Simulation summary

| Compound | Symmetry | Case | Method | Remark | Result | experiment |
|---|---|---|---|---|---|---|
| CdCu2GeTe4 | #121 | at 1.5 gigapascals | DFT (r2SCAN) | - | cell parameter a 6.128 angstrom; unit-cell edge length c 11.88 angstrom; crystallographic density Dx 6.123 g cm⁻³; mean distance to the closest neighbouring atom 2.589 angstrom; distance from cadmium to the closest atom in its first coordination shell 2.813 angstrom; distance from Cd to its farthest first-shell neighbor 2.813 angstrom | CdCu2GeTe4 (tetragonal, I-42m) at ambient pressure: a = 6.127 Å (X-ray diffraction), density 6.05 g/cm³ |
| Mn4TiSc | #216 | - | PET-OMat-S (machine-learned potential) | - | volume per atom 13.2 Å³/atom | - |
| K2CsI3 | #164 | - | DFT (PBEsol) | without LO-TO splitting | top zone-centre optical mode 123 cm-1 | - |
| Al4LiIr5 | #123 | - | DFT (PBEsol) | without LO-TO splitting | top zone-centre optical mode 530 cm-1 | - |
| ThSiSe | #139 | applied [110]–[001] shear of +3% | r2SCAN-L | - | near-Fermi-level density of states (DOS, window half-width ≈ 0.2 eV) 0.131 states/eV per atom; ΔE vs. the undeformed cell 3.918 meV per atom; shear stress σs 1.763 GPa | - |
| VW2C2N | Amm2 | - | vdW-DF-cx | doubtful: it includes the strain energy of another functional's geometry | formation energy per atom -0.52 eV atom⁻¹ | - |
| Mg3NCl2I | Pm | - | DFT (LDA) | - | formation energy per atom -1.34 eV atom⁻¹ | - |
| NiNb2 | #140 | +1.6% (100) biaxial strain | DFT (LDA) | - | near-Fermi-level density of states (DOS, window half-width ≈ 0.2 eV) 1.220 states/eV per atom | - |